Calculated properties

Hf4Zr2TiN7 (space group R3m), O substituting for N (site 4 of 7), 4.76% O
functional: r2SCAN meta-GGA
lattice constant a: 3.187 Å
unit cell dimension c: 54.76 Å
mean dopant-site bond length (CN = 6): 2.357 Å
ΔV_atom/V_atom: 0.121 %